DFT results

* a-WO3 with 4.1 OH/nm² (W native oxide model), reaction O-H* + HfCp2Me2 → O-Hf(C5H5)2Me* + CH4 (HfCp2Me2 = bis(cyclopentadienyl)dimethylhafnium), cell footprint 1.46 nm², gas pressure set to 10 Pa: transition-state theory on rev-vdW-DF2//r2SCAN+rVV10 (remark: this method missed its lab check on sticking probabilities; a lower path may exist; one patch of a glass that a learned potential made) log10 of the net rate per site in s⁻¹, ignoring competing reactions (150 °C) 4.1, log10 of the net rate per site in s⁻¹, ignoring competing reactions (250 °C) 4.0, log10 of the net rate per site in s⁻¹, ignoring competing reactions (350 °C) 3.5, log10 of the net rate per site in s⁻¹, ignoring competing reactions (450 °C) 2.8
* C1 Si1 (P6_3mc, no. 186), polytype 4H, unconfined compression, loading axis [10-10]: r²SCAN true compressive stress (at 0.8% compressive strain) 4.06 GPa, true compressive stress (at 2% compressive strain) 10.3 GPa, true compressive stress (at 4% compressive strain) 20.9 GPa, true compressive stress (at 6% compressive strain) 31.8 GPa, true compressive stress (at 8% compressive strain) 42.6 GPa, true compressive stress (at 10% compressive strain) 53.4 GPa
* zinc-blende ZnS(110), with one H2S for each top Zn, a third of them split into SH and H, surface S atom (bonded to H and 3 Zn; 2.2 Å below the surface's top heavy atom; one of 2 alike): PBEsol ΔSCF on r2SCAN+rVV10 geometries (remark: its lab check passed, but had no case like this; the surface is metastable, as it has a lower form) core-level S 2p3/2 binding energy (from the vacuum level, calibrated to one measured line) 167.66 eV, core-level S 2p3/2 binding-energy shift (relative to the substrate's own line) 1.18 eV
* the gas-phase dissociative ionization e⁻ + WS3 → WS2 + S⁺ + 2 e⁻: B2GP-PLYP-D3(BJ)//ωB97X-D3(BJ) (remark: not checked against measurements; a ground state's spin is unsure) thermochemical threshold energy at 0 K 15.41 eV
* Ni diffusion along the Σ5 (310)[001] symmetric tilt grain boundary in fcc Al: RPBE (remark: the same calculation in r2SCAN missed its lab check) segregation energy from its most stable site in bulk Al (negative if bound) -0.79 eV
* surface reaction Al(N(CH3)2)(C5H5)* → Al(N(CH3)2)* + C5H5* on NiAl(110) (Al/Ni termination): RPBE//rev-vdW-DF2 (remark: this method puts whole depositions too far uphill) reaction energy (each species adsorbed separately) 0.55 eV
* a-HfO2 slab with 6.7 surface OH per nm², inhibitor layer of benzaldehyde (bound by benzaldehyde → benzaldehyde*), lateral cell area: 1.19 nm²: optB88-vdW//r2SCAN+rVV10 (remark: r2SCAN+rVV10 missed its lab check on layers' densities and losses; one more molecule would fit; one patch of a glass that a learned potential made; this layer may not form) reaction energy per added molecule (from 0 to 0.8 per nm²) -1.38 eV, reaction energy per added molecule (from 0.8 to 1.7 per nm²) -0.89 eV
* amorphous InGaZnO4 (cooled at 3 K/ps), O atom (neighbours Zn at 1.94 Å (which has 4 O), In at 2.07 Å (6 O), In at 2.10 Å (6 O)), defect-free, quenched sample 3, 1 eV broadening, energy scale calibrated to ZnO's measured peak: r2SCAN with half a core hole (remark: such values missed their lab check; a learned potential made the glass) peak energy of the O K-edge absorption (5th of 5 peaks) 547.3 eV
* monoclinic HfO2(010) between Mo(110) electrodes, Hf atom (bonded to 6 O at 2.03 to 2.33 Å; 2.9 Å into the monoclinic HfO2(010) from the electrode's outer plane) in a stack: r2SCAN ΔSCF (remark: atoms' shifts narrowly missed their lab check; one small model of the interface; a final state screened by an electron from the metal, up to 1 eV under the poorly screened one; the oxide's binding energies are probably too high) difference of the Hf 4f binding energy from that of gaseous HfF4 (the solid's counted from the Fermi level, and the gas's from the vacuum level) -9.02 eV
* S in fcc Cu (at the Σ3 (112)[1-10] STGB), replacing Cu, 6.39 solute atoms per nm²: PBEsol + Landauer transport (remark: the same calculation in r2SCAN missed its lab check on pure metals' clean boundaries; may not be converged) specific resistance added to the clean boundary's 0.52 fΩ m², specific resistance 0.624 fΩ m², mean electron reflection probability 41.3 %, Landauer conductance per area 0.6620 ×10¹⁵ S/m²
* O vacancy in the interface region of SiO2 on Si(001), model 2, 1.4 Å into the Si from interface 1, total charge 0, reaction: Si-Si + NH3 → Si-NH2 + H-Si: r2SCAN+rVV10 + transition-state theory with a kT/h prefactor (remark: one path at one site in one model; the bonds that change differ from those named; may include a change elsewhere in the stack; not checked against measurements) log10 of the zero-point-corrected forward rate per second (at 125 °C) 0.7, log10 of the zero-point-corrected forward rate per second (at 400 °C) 5.9, log10 of the zero-point-corrected reverse rate per second (at 125 °C) 3.3, log10 of the zero-point-corrected reverse rate per second (at 400 °C) 7.5
* the reaction star-C4* → CCC* + C* on Si-terminated NiSi2(111), star-C4: three bare carbon atoms around a fourth: RPBE//rev-vdW-DF2 (remark: the surface itself rearranges; the barrier may be far too high, as the path may not begin at the reactant's lowest pose) activation barrier from the adsorbed reactant 0.63 eV
* solid CuCl2 (C2/m), etch reaction CuCl2(s) + 2 CH4(g) → Cu(CH3)2(g) + 2 HCl(g): HSE06-D3(BJ)//r2SCAN+rVV10 (remark: only r2SCAN+rVV10 has a lab check's verdict) overall reaction energy per atom removed 5.20 eV
* the second transition state in the aqueous cleavage of the Si-N bond of SiH(NH2)2-NHSiH3 (a cluster model of hydrogen-rich nitride or polysilazane) by HF, 3 further explicit waters, etchant at 1 mol/L, associative path; at this point: H transfer: B3LYP-D4/C-PCM Si-N distance (bond to the leaving group) 1.722 Å, magnitude of the imaginary frequency 432 cm-1
* the gas-phase dissociative ionization e⁻ + As(OH)3 → As(OH)2 + OH⁺ + 2 e⁻: ωB97M-V//ωB97X-D3(BJ) (remark: not checked against measurements) thermochemical threshold energy at 0 K 16.87 eV
* D513 Cu2Al3(11-20) with 7.8 O atoms per nm², deposited at random and annealed, 2-sample average, 142 Å² lateral cell: PBEsol + Boltzmann transport (remark: the same calculation in r2SCAN missed its lab check on pure metals; a wider cell would probably scatter more) diffuseness 1 - p of electron scattering (share of drift momentum lost, 0 if specular) 0.691, added resistivity times thickness per surface of a thick film (averaged over current directions) 18.60 μΩ cm nm, added resistivity times thickness per surface of a thick film (current along [0001]) 21.77 μΩ cm nm, added resistivity times thickness per surface of a thick film (current along [1-100]) 15.41 μΩ cm nm
* the gas-phase reaction GeMe3Cl → GeMe2Cl + Me: PBE0-D3(BJ) Ge-C distance to the leaving ligand in the reactant 1.938 Å, total Wiberg-Mayer bond order to the leaving ligand 0.91, relaxed force constant of the bond that breaks 266 N/m, Bader charge on the leaving ligand in the reactant -0.36 e, electronic dissociation energy to unrelaxed fragments 374 kJ/mol
* LaF3(0001) slab, ligand transfer F* + SiCl4 → Cl* + SiFCl3, which hands Cl to a top La atom (originally bonded to 9 F), lateral cell area of 1.33 nm²: HSE06-D3(BJ)//r2SCAN+rVV10 (remark: not checked against measurements; other bonds change too) adsorption energy before reaction (negative if bound) -0.76 eV, reaction energy (from the separated reactants to the separated products) -0.73 eV, reaction energy (from the separated reactants to the adsorbed products, before desorption) -1.46 eV, desorption energy of the gaseous product 0.73 eV
* Si (Fd-3m), Bi on Si's site at the Frank partial of interstitial type, Burgers vector 1/3⟨111⟩, line along ⟨110⟩, fault plane (111), core structure: 5/7 ring, with every atom fourfold, one defect per 15.4 Å of line: dielectric-dependent r2SCAN hybrid on r2SCAN geometries (remark: the same calculation in r2SCAN missed its lab check) binding energy to the dislocation (positive if they attract, charge +1) 0.76 eV
* amorphous Si3N4 with 4.3 NH2 and 4.3 NH per 100 Å² of surface, H2O adsorbed on a full inhibitor layer of benzotriazole (bound by benzotriazole + NH2* → C6H4N3* + NH3; 3.4 per nm²), lateral cell area: 1.16 nm²: transition-state theory on rev-vdW-DF2//r2SCAN+rVV10 (remark: r2SCAN+rVV10 missed its lab check on layers' densities and losses; one patch of a glass that a learned potential made; the slab has a lower form) Arrhenius activation energy of molecular desorption (250 °C) 0.46 eV, log10 of the rate constant of molecular desorption in s⁻¹ (150 °C) 10.2, log10 of the rate constant of molecular desorption in s⁻¹ (250 °C) 11.3, log10 of the rate constant of molecular desorption in s⁻¹ (350 °C) 12.0, log10 of the rate constant of molecular desorption in s⁻¹ (450 °C) 12.5
* CHF3 adsorbate on Rh(111): r2SCAN+rVV10//rev-vdW-DF2 (remark: the same calculation in rev-vdW-DF2 missed its lab check on binding energies; the slab's lower magnetic state isn't used) harmonic free energy of adsorption at 10 Pa (200 °C) 0.78 eV, harmonic free energy of adsorption at 10 Pa (300 °C) 0.98 eV, harmonic free energy of adsorption at 10 Pa (400 °C) 1.19 eV
* Na2 Tl1 (C222_1, no. 20), r2SCAN-optimized geometry with lattice parameters a < c < b: LAK product ρλ of resistivity and mean free path (constant mean free path, along a) 122 ×10⁻¹⁶ Ω m², product ρλ of resistivity and mean free path (constant mean free path, along b) 133 ×10⁻¹⁶ Ω m², product ρλ of resistivity and mean free path (constant mean free path, along c) 116 ×10⁻¹⁶ Ω m², product ρλ of resistivity and mean free path (constant mean free path, from the conductivity's mean over directions) 123 ×10⁻¹⁶ Ω m²
* rhombohedral B4C (R-3m, no. 166): rev-vdW-DF2 (remark: not checked against measurements) harmonic free energy of formation at 200 °C -0.045 eV/atom, harmonic free energy of formation at 300 °C -0.045 eV/atom, harmonic free energy of formation at 400 °C -0.045 eV/atom
* gas-phase dissociative ionization e⁻ + Hf(NEt2)2 → Hf(NEt2)⁺ + NEt2 + 2 e⁻: B2GP-PLYP-D3(BJ)//ωB97X-D3(BJ) (remark: not checked against measurements) thermochemical threshold energy at 0 K 9.57 eV
* CH2CHCHC on the Al-terminated (110) surface of Al3Ti: rev-vdW-DF2 (remark: this method missed its lab check) formation energy (against CH4(g) and H2(g)) 4.29 eV
* clean Ru(0001), reaction [CH3O3S]* + HfCp(NMe2)3 → NMe2* + [CH3O3S]Hf(C5H5)(NMe2)2* (HfCp(NMe2)3 = (cyclopentadienyl)tris(dimethylamido)hafnium) at a full inhibitor layer of methanesulfonic acid (bound by MeSO3H → CH3SO3* + ½ H2; 5.7 per nm²), less one molecule per cell,, lateral cell area: 1.57 nm²: optB88-vdW//r2SCAN+rVV10 (remark: not checked against measurements; from a constrained structure, not a true saddle) transition-state energy (relative to the separated reactants) 2.10 eV, activation barrier (from the adsorbed state) 2.97 eV
* gas-phase dissociative electron attachment e⁻ + SnH2Et2 → SnH2Et + C2H5⁻: B2GP-PLYP-D3(BJ)//ωB97X-D3(BJ) (remark: not checked against measurements) thermochemical threshold energy at 0 K 3.05 eV
* NbCl5 adsorbed on the clean m-ZrO2(-111) surface, molecularly adsorbed at 0.75 per nm²: r2SCAN+rVV10 (remark: not checked against measurements) adsorption energy (negative if bound) -3.36 eV
* additional K atom in BPSG containing three B and two P atoms for every 14 Si atoms, q = +1, cell-to-cell mean: r²SCAN (remark: not checked against measurements; the glass is a bond-switching model) barrier to migrate 10 Å from its lowest site 1.99 eV
* Al1 N1 (P6_3mc, no. 186), ordered alloy with cadmium at a site fraction x = 1/8 on the aluminum sublattice, wurtzite, charge-neutral Al7CdN8 supercell, space group P3m1: r²SCAN mean lattice constant a (of the host's cell) 3.157 Å, mean lattice constant c (of the host's cell) 5.102 Å, magnetic moment of Cd 0.09 μB, volume change per Cd atom (from the pure host) 10.0 Å³
* methylated amorphous SiO2 with 2.8 Si-CH3/nm² and 1.4 OH/nm² (model of SiOCH), dicarbonyl(cyclopentadienyl)(ethyl)ruthenium adsorbed on a full inhibitor layer of (dimethylamino)trimethylsilane (bound by SiMe3(NMe2) + H* → SiC3H9* + C2H7N; 0.7 per nm²), lateral cell area: 1.45 nm²: transition-state theory on ωB97M-V//r2SCAN+rVV10 (remark: not checked against measurements; one patch of a glass that a learned potential made; the slab may have a lower form; with estimated vibrations) Arrhenius activation energy of molecular desorption (250 °C) 0.58 eV, log10 of the rate constant of molecular desorption in s⁻¹ (150 °C) 11.0, log10 of the rate constant of molecular desorption in s⁻¹ (250 °C) 12.3
* tetragonal PbTiO3(001) thin film (space group P4mm) with platinum (001) top and bottom electrodes shorted together, 17 cation planes thick, ending in TiO2, fcc Pt strained to fit the film, abrupt single-domain model, with Sn in place of all the outermost cations at its top interface, polarized away from the top interface: LDA on r2SCAN+rVV10 geometries (remark: the same calculation in HSE06 missed its lab check) electron barrier (interface that the polarization points away from) 0.62 eV, electron barrier (interface that the polarization points toward) 0.30 eV, hole barrier (interface that the polarization points away from) 1.03 eV, hole barrier (interface that the polarization points toward) 1.34 eV